Simulation summary

When NbV4N2 (C2/m) is calculated with DFT (r2SCAN), the N quadrupolar coupling magnitude is 0.277 MHz and the highest nuclear quadrupole resonance frequency of nitrogen is 0.246 MHz. When LaMnGa$_4$ (Cmcm) is calculated with DFT (r2SCAN), the Mn quadrupolar coupling magnitude is 23.6 MHz and the highest nuclear quadrupole resonance frequency of manganese is 7.06 MHz. We ran r2SCAN+U+rVV10 on Na$_2$CrBr$_4$ (C2/m) and found that its Cr quadrupolar coupling magnitude is 21.3 MHz and its highest nuclear quadrupole resonance frequency of chromium is 10.7 MHz. When ZnNiHfO$_4$ (Imma) is calculated with r2SCAN+U, the Ni quadrupolar coupling magnitude is 11.9 MHz, the highest nuclear quadrupole resonance frequency of nickel is 5.95 MHz, the main component V$_{zz}$ of the EFG tensor at Hf is 15.3 ×10²¹ V/m², the hafnium electric field gradient (EFG) asymmetry parameter is 0.72, the Hf quadrupolar coupling magnitude is 1243 MHz and the highest nuclear quadrupole resonance frequency of hafnium is 252 MHz. When PuNiAs (P63/mmc) is calculated with DFT (r2SCAN), the As quadrupolar coupling magnitude is 28.0 MHz and the highest nuclear quadrupole resonance frequency of arsenic is 14.0 MHz. We ran r2SCAN+rVV10 on Bi3SBr7 (P3m1) and found that its S quadrupolar coupling magnitude is 3.96 MHz and its highest nuclear quadrupole resonance frequency of sulfur is 1.98 MHz. When MnVSb2O8 (Cmmm) is calculated with r2SCAN+U, the V quadrupolar coupling magnitude is 14.2 MHz, the highest nuclear quadrupole resonance frequency of vanadium is 2.98 MHz, the main component V$_{zz}$ of the EFG tensor at Sb is 8.39 ×10²¹ V/m², the antimony electric field gradient (EFG) asymmetry parameter is 0.38, the Sb quadrupolar coupling magnitude is 110 MHz and the highest nuclear quadrupole resonance frequency of antimony is 32.2 MHz. We ran r2SCAN+rVV10 on Ca$_2$LaZn$_2$Si$_2$ (R$\bar{3}$m) and found that its La quadrupolar coupling magnitude is 12.3 MHz, its highest nuclear quadrupole resonance frequency of lanthanum is 2.63 MHz, its main component V$_{zz}$ of the EFG tensor at Zn is 5.75 ×10²¹ V/m², its zinc electric field gradient (EFG) asymmetry parameter is 0.00, its Zn quadrupolar coupling magnitude is 17.0 MHz and its highest nuclear quadrupole resonance frequency of zinc is 5.09 MHz.